Simulation summary

When Sr2Cu3P4 (No. 72) is calculated with r2SCAN meta-GGA, the Fermi-level density of states is 0.24 per eV per atom.

We ran r2SCAN meta-GGA on Ba4Pd4Ga (P42/n) and found that its Fermi-level density of states is 0.55 per eV per atom.

When Ni3Rh2Pt3 (Immm) is calculated with r2SCAN meta-GGA, the Fermi-level density of states is 0.86 per eV per atom.

When YbRhIn2 (No. 63) is calculated with r2SCAN meta-GGA, the Fermi-level density of states is 0.75 per eV per atom.

We ran r2SCAN meta-GGA on La2MgCu4Ga3 (No. 115) and found that its Fermi-level density of states is 0.66 per eV per atom.

When CaScCu2 (No. 123) is calculated with r2SCAN meta-GGA, the Fermi-level density of states is 0.78 per eV per atom.

When V3Ga2C (No. 213) is calculated with r2SCAN meta-GGA, the Fermi-level density of states is 0.46 per eV per atom.

We ran r²SCAN+rVV10 on Y2GaBi (No. 63) and found that its Fermi-level density of states is 0.35 per eV per atom.

We ran r²SCAN+rVV10 on Ba4Pt2Cl (R-3m) and found that its Fermi-level density of states is 0.44 per eV per atom.

We ran r2SCAN meta-GGA on CoPt9Al2 (No. 123) and found that its Fermi-level density of states is 0.69 per eV per atom.

When LiThPdGe2 (No. 119) is calculated with r2SCAN meta-GGA, the Fermi-level density of states is 0.25 per eV per atom.

When Ag2Au3Ge (No. 65) is calculated with r2SCAN meta-GGA, the Fermi-level density of states is 0.30 per eV per atom.

We ran r²SCAN+rVV10 on BaTiTe3 (No. 20) and found that its Fermi-level density of states is 0.16 per eV per atom.

When Mg6Pt5Cu (No. 10) is calculated with r2SCAN meta-GGA, the Fermi-level density of states is 0.22 per eV per atom.

We ran r²SCAN+rVV10 on Eu11Zn6As12 (No. 12) and found that its Fermi-level density of states is 0.21 per eV per atom.

We ran r2SCAN meta-GGA on SrMg10Ag2 (No. 69) and found that its Fermi-level density of states is 0.60 per eV per atom.